DFT results

Formula; Symmetry; System; Theory; Average volume per atom [A^3/atom]
Zr2CoNi; P21/m; +0.5% biaxial strain in the (001) plane; r2SCAN+rVV10; 16.1
Hg4ZnS4Se; R3m; -; r2SCAN; 25.3